Simulation summary

We ran r2SCAN with HSE06 band edges on antisite platinum on the zinc sublattice (Pt_Zn) in ZnPtF6 (R-3, No. 148) (in the growth regime where the defect forms most readily) (remark: further charges may be stable) and found that its E_form at the VBM (q = +2) is -2.69 eV, its E_form at the VBM (q = +1) is -1.72 eV and its E_form at the VBM (q = 0) is 0.36 eV.

When TaPdTe5 (Cmcm, No. 63) is calculated with r2SCAN+rVV10, the interlayer distance in the bulk crystal is 6.80 Å and the d_min (interlayer, atom to atom) is 3.98 Å.

We ran r2SCAN with HSE06 band edges on lead substituting for bismuth (Pb_Bi) in Bi2Ge3O9 (P63/m, No. 176) and found that its number of unpaired electrons in the +1 charge state is 0.00, its number of unpaired electrons in the 0 charge state is 1 and its number of unpaired electrons in the -1 charge state is 0.00.

We ran r2SCAN+rVV10 on a random alloy of GaSb0.756As0.244 (F-43m) and found that its average Ga–Sb nearest-neighbor distance is 2.63 Å and its average Ga–As nearest-neighbor distance is 2.49 Å.

We ran r²SCAN on a (001) slab of Mo5SiB2 (T2) (terminated by a half layer of Si over 2 Mo) and found that its outward relaxation of surface Si atoms relative to the slab center is -0.03 Å.

We ran r2SCAN with HSE06 band edges on a missing oxygen atom (v_O) in Y6SeO12 (R-3, No. 148) (18f (0.04, 0.18, 0.89), at equilibrium with the competing phases the host would decompose into) (remark: further charges may be stable) and found that its formation energy with the Fermi level at midgap is 1.93 eV.

We ran r²SCAN on the (10-11) surface of MgGeF6 (R-3) (ending in half a plane of Mg over F, from the bulk band edges) and found that its ionization energy is 11.2 eV.

We ran r2SCAN with HSE06 band edges on S vacancy in Mg3ZnS4 (P-43m) (in the growth that favours it most) and found that its E_form at the VBM (q = +2) is -1.76 eV, its E_form at the VBM (q = +1) is 0.41 eV, its E_form at the VBM (q = 0) is 2.62 eV, its E_form at the VBM (q = -1) is 6.54 eV and its E_form at the VBM (q = -2) is 10.95 eV.